Cs<sub>2</sub>GaAlTe<sub>4</sub> (C2) / HSEsol / formation energy -0.9 eV/atom
Na<sub>4</sub>Sb<sub>2</sub>O<sub>5</sub> (P1) / r²SCAN / formation energy -1.6 eV/atom
Ba<sub>3</sub>Pb<sub>2</sub>O<sub>3</sub> (Cmcm) / r²SCAN+rVV10 / formation energy -2.1 eV/atom
1T-niobium diselenide / rev-vdW-DF2 / formation energy -0.8 eV/atom
LaAc<sub>3</sub>O<sub>3</sub>(O<sub>2</sub>)<sub>3</sub> (P-1), spin polarization neglected / HSE / formation energy -2.6 eV/atom
LaNb<sub>3</sub>O<sub>9</sub> (P2<sub>1</sub>2<sub>1</sub>2<sub>1</sub>) / r²SCAN / formation energy -3.1 eV/atom
β-MnS (F-43m) / r²SCAN / formation energy -1.1 eV/atom; vs experimental value: formation enthalpy = -47.6 kcal/mol (β, sphalerite, 298 K)
Cu<sub>3</sub>S<sub>2</sub> (P-42<sub>1</sub>m) / r²SCAN / formation energy -0.3 eV/atom